DFT results

SnGe2Si4C3 (space group Cm, #8) | HSE12 (remark: doubtful: it includes the strain energy of another functional's geometry) | E_mix (ref. Sn3Si4C3 and Ge3Si4C3, both Cm): 8.234 meV/atom